Calculated properties

Formula, Space group, System, Functional, Shortest B-Cu distance [Å]
Cu, Fm-3m, "Co-B pair (Co on Cu's site and interstitial B), 108-site supercell, 4.04 Å apart, sharing 1 host neighbour, B beside 6 Cu", DFT-r2SCAN, 1.94